Simulation summary

RPBE//r²SCAN+rVV10 gives initially bare CoSi2(111), ending in a Si-Co-Si trilayer, after adsorbing 12.8 Cl per nm² (1.10 nm² cell) (remark: a rebuilt layer, which a real surface needn't reach) a work function of 5.15 eV and a change in work function from the unmodified surface of 0.10 eV.

r²SCAN+rVV10 predicts that one Cd atom on free-standing pristine monolayer 1T-TiS2 (where it lands, in a periodic sheet of 48 atoms) has a work function (on the atom's side) of 5.25 eV.

RPBE on rescaled r²SCAN geometries predicts that an isolated [110] nanowire with a diameter of 0.58 nm, made of triniobium aluminide [Pm-3n] (modeled as a periodic Al3Nb8 cell of 11 atoms) (remark: this method missed its lab check on elements' work functions; partly reconstructed from the ideal cut) has a work function of 3.49 eV.

rev-vdW-DF2 gives a cyclopentadienyl (Cp) adlayer on Si/Ti-terminated Ti5Si3(0001) (lateral cell area: 1.44 nm²) a work function (2.1 per nm²) of 3.70 eV, a mean Bader charge per adsorbate (2.1 per nm²) of -0.75 e, a work function (3.5 per nm²) of 4.39 eV, a mean Bader charge per adsorbate (3.5 per nm²) of -0.63 e, a work function (4.2 per nm²) of 4.52 eV and a mean Bader charge per adsorbate (4.2 per nm²) of -0.59 e.

RPBE on rescaled r²SCAN geometries predicts that an unsupported 1.07-nm-thick nanosheet with (111) faces, made of AlSc [Pm-3m] (11-atomic-layer slab with two Al-terminated surfaces) (remark: this method missed its lab check on elements' work functions) has a work function of 4.42 eV.

PBEsol on rescaled r²SCAN geometries predicts that an unsupported 0.73-nm-thick nanosheet with (100) faces, made of osmium monosilicide [Pm-3m] (5-atomic-layer slab with two Si-terminated surfaces) (remark: this method missed its lab check on elements' work functions) has a work function of 5.07 eV.

rev-vdW-DF2 gives an adlayer of N(CH3)2 on aluminum-terminated ZrAl3(110) with the D0₂₃ structure (lateral cell area: 1.47 nm²) a work function (2.7 per nm²) of 3.41 eV, a mean Bader charge per adsorbate (2.7 per nm²) of -0.90 e, a work function (3.4 per nm²) of 3.50 eV, a mean Bader charge per adsorbate (3.4 per nm²) of -0.88 e, a work function (4.1 per nm²) of 3.58 eV and a mean Bader charge per adsorbate (4.1 per nm²) of -0.86 e.

rev-vdW-DF2 gives ethylcyclopentadienyl adsorbates on iridium (100) (lateral cell area: 1.19 nm²) (remark: a forced packing, past saturation) a work function (4.2 per nm²) of 3.71 eV and a mean Bader charge per adsorbate (4.2 per nm²) of -0.27 e.

RPBE on rescaled r²SCAN geometries predicts that an unsupported 0.55-nm-thick nanosheet with (001) faces, made of hafnium disilicide [Cmcm] (3-atomic-layer-thick film) (remark: this method missed its lab check on elements' work functions) has a work function of 4.18 eV.

PBEsol on rescaled r²SCAN geometries gives an unsupported 1.88-nm-thick nanosheet with (112) faces, made of Al3Hf [I4/mmm] (D0_22 structure, 8 atomic layers thick) (remark: this method missed its lab check on elements' work functions) a work function of 4.05 eV.

DFT (PBEsol) gives a free-standing 0.68 nm thick (111) film of Pt [Fm-3m] (3 atomic layers, with 7.5 H atoms/nm² adsorbed in an ordered layer on the top face) (remark: this method missed its lab check on elements' work functions) a work function (mean of the top and bottom faces) of 5.79 eV.

r2SCAN meta-GGA predicts that a free-standing 0.65 nm thick (110) film of Ru2Al3 [I4/mmm] (3 atomic layers) (remark: this method missed its lab check on elements' work functions) has a work function of 4.57 eV.

RPBE on rescaled r²SCAN geometries predicts that an unsupported 0.75-nm-thick nanosheet with (101) faces, made of copper dialuminide [I4/mcm] (12 atomic layers thick, terminated on each side by Al 0.34 Å above the next Cu plane before relaxation, ordered top-side F adsorption at 4.3×10¹⁴ atoms/cm²) (remark: this method missed its lab check on elements' work functions) has a work function (mean of the top and bottom faces) of 4.74 eV.

RPBE on rescaled r²SCAN geometries gives an unsupported 2.99-nm-thick nanosheet with (0001) faces, made of Al3Cu2 [P-3m1] (atomic layers: 30, termination: Al on Cu (both surfaces), as-cut outer layer spacing: 0.95 Å) (remark: this method missed its lab check on elements' work functions; run without spin, though it may be magnetic) a work function of 4.26 eV.

r2SCAN meta-GGA predicts that a free-standing 0.65 nm thick (111) film of HfN [Fm-3m] (5 atomic layers, both faces Hf-terminated) (remark: this method missed its lab check on elements' work functions; magnetic here, unlike the bulk, perhaps spuriously) has a work function of 4.48 eV.

r²SCAN+rVV10 predicts that initially clean RuAl(110) after adsorption of 16.0 Cl atoms per nm² (A = 1.00 nm² per surface cell) (remark: a rebuilt layer, which a real surface needn't reach; r2SCAN+rVV10's magnetism here may be an artefact; this method missed its lab check on level shifts) has a work function of 6.02 eV and a change in work function from the unmodified surface of 1.19 eV.

PBEsol on rescaled r²SCAN geometries predicts that a free-standing 0.46 nm diameter [100] nanowire of Nb [Im-3m] (3 atoms per repeat) (remark: this method missed its lab check on elements' work functions) has a work function of 3.56 eV.

rev-vdW-DF2//r²SCAN+rVV10 gives I-adsorbed Rh(111) (θ = 8.0 I/nm², initially adsorbate-free surface) (A = 0.75 nm² per surface cell) (remark: r2SCAN+rVV10 missed its lab check on level shifts; r2SCAN+rVV10's magnetism here may be an artefact) a work function of 4.47 eV and a change in work function from the unmodified surface of -0.98 eV.

PBEsol on rescaled r²SCAN geometries predicts that an isolated [110] nanowire with a diameter of 1.84 nm, made of titanium nitride [Fm-3m] (modeled as a periodic Ti42N42 cell of 84 atoms) (remark: this method missed its lab check on elements' work functions) has a work function of 4.14 eV.

RPBE on rescaled r²SCAN geometries gives an unsupported 0.73-nm-thick nanosheet with (001) faces, made of zirconium disilicide [Cmcm] (4-atomic-layer-thick film) (remark: this method missed its lab check on elements' work functions) a work function of 4.21 eV.

r²SCAN+rVV10 predicts that Cl-adsorbed Au(100) (θ = 5.9 Cl/nm², initially adsorbate-free surface) (A = 1.34 nm² per surface cell) (remark: this method missed its lab check on level shifts) has a work function of 6.32 eV and a change in work function from the unmodified surface of 1.19 eV.

r2SCAN meta-GGA gives an isolated [100] nanowire with a diameter of 0.45 nm, made of titanium disilicide [Cmcm] (modeled as a periodic TiSi3 cell of 4 atoms) (remark: this method missed its lab check on elements' work functions; partly reconstructed from the ideal cut; magnetic here, unlike the bulk, perhaps spuriously) a work function of 4.06 eV.